Calculated properties

Task: estimate the MS-PBEl result for La4Cu3Zn (space group P4/mmm) (at 8 GPa).
Answer: mean density of states in a window of roughly ±0.2 eV centred on E_F 0.964 states/eV per atom

Q: What does PBEsol give for Zr2GeC (space group R3m) (on the lattice of Ti2GeC)?
A: The mean density of states in a window of roughly ±0.2 eV centred on E_F is 0.370 states/eV per atom and the mean Fermi velocity ⟨v_F⟩ is 5.303 10⁵ m/s.

Task: estimate the TASK result for In2ZnSe4 (space group P-42m, No. 111).
Answer: reciprocal of the direction-averaged inverse hole effective mass 0.428 mₑ

Q: What does PBEsol give for Ni2Ti2GeSi (space group R3m, No. 160)?
A: The Debye temperature from elastic wave velocities is 541.8 K.

Q: What does r2SCAN give for La2B (space group R-3m, No. 166)?
A: The volume is 30.8 Å^3/atom.

Task: estimate the OFR2 result for AlIn2ScN4 (space group Cmmm, No. 65).
Answer: m_e* 0.16 mₑ

Task: estimate the PBEsol result for SrO (space group P6_3/mmc, No. 194) (relaxed from P63/mmc).
Answer: computed band gap 2.61 eV
Experiment gives SrO (Fm-3m) a band gap of 5.77 eV.

Q: What does r2SCAN+D3(BJ) give for SnInO3 (space group P-31m, No. 162)?
A: The reciprocal of the direction-averaged inverse hole effective mass is 0.820 mₑ.

Task: estimate the MACE-MPA-0 (machine-learned potential) result for Cu4Au2Pt (space group I4/mmm, No. 139) (remark: without LO-TO splitting).
Answer: ω_max(Γ) 217 1/cm

Q: What does WC give for AlYGaSn (space group Pmmm)?
A: The mean Fermi velocity ⟨v_F⟩ is 6.908 10⁵ m/s.

Q: What does PBEsol give for Cu4Ti3Ge2 (space group P-62m, No. 189)?
A: The single-crystal elastic constant C33 is 221.3 GPa, the single-crystal elastic constant C44 is 101.9 GPa, the ν (Hill average) is 0.281, the aggregate compressional wave velocity V_P is 5.995 km s⁻¹, the polycrystalline transverse sound velocity is 3.306 km s⁻¹ and the Debye temperature from elastic wave velocities is 457.8 K.

Task: estimate the mBEEF result for PtMg2Si2 (space group P4/mbm, No. 127).
Answer: volume 16.4 Å^3/atom

Q: What does LDA give for BaHgBiH (space group P4/nmm)?
A: The lowest zone-center optical phonon frequency (negative if imaginary) is 25.24 1/cm.

Q: What does PBEsol give for KRb3Pt2H4 (space group P-4m2) (-2.4% uniaxial strain along [100], other dimensions held)?
A: The energy relative to the unstrained structure is 1.638 meV atom⁻¹ and the uniaxial stress (+ tensile, − compressive) is -0.885 GPa.

Task: estimate the mBEEF result for Ag2LaCa (space group Fm-3m, No. 225).
Answer: mean density of states in a window of roughly ±0.2 eV centred on E_F 0.763 states/eV per atom and mean Fermi velocity ⟨v_F⟩ 4.549 10⁵ m/s

Q: What does rVV10 give for SnBi2Se5 (space group P1, No. 1)?
A: The bulk elastic modulus is 17 GPa.

Task: estimate the r2SCAN+D3(BJ)-ATM result for YCsS2O8 (space group P-3m1, No. 164) (at the lattice parameters of CsScS2O8).
Answer: computed band gap 5.81 eV

Task: estimate the TM result for Ge3SSe5 (space group P3m1).
Answer: mean density of states in a window of roughly ±0.2 eV centred on E_F 0.163 states/eV per atom

Task: estimate the r2SCAN result for CrB-type YSi.
Answer: unit cell dimension a 4.287 Å, unit cell dimension b 10.56 Å, cell parameter along the c axis 3.838 Å, ρ 4.471 g/cm3, mean distance to the closest neighbouring atom 2.727 Å and shortest bond length from Y to its first coordination sphere 2.958 Å
When YSi (Cmcm) is measured, a = 4.25 Å (on the paper's own axes) and the density is 4.53 g/cm³ (X-ray).

Task: estimate the PET-OMAD-S (machine-learned potential) result for RbLiSe (space group P4/nmm).
Answer: volume 25.8 Å^3/atom

Task: estimate the PBEsol result for Cd4SeTe3 (space group Pm, No. 6) (under biaxial strain of -0.5% in the (001) plane) (remark: without LO-TO splitting).
Answer: ω_max(Γ) 176 1/cm

Q: What does PBEsol give for GaAlAs2 (space group P2/m) (remark: doubtful: the gap is so narrow that the bands may be crossed or inverted)?
A: The computed direct band gap is 0.174 eV.

Q: What does AM05 give for PbAg2SiS3Se (space group P1)?
A: The reciprocal of the direction-averaged inverse hole effective mass is 0.582 mₑ.

Q: What does r2SCAN give for Ga2Sr (space group P6/mmm, No. 191)?
A: The basal-plane ρλ is 17.09 10⁻¹⁶ Ω m² and the bulk resistivity × MFP, c direction is 38.39 10⁻¹⁶ Ω m².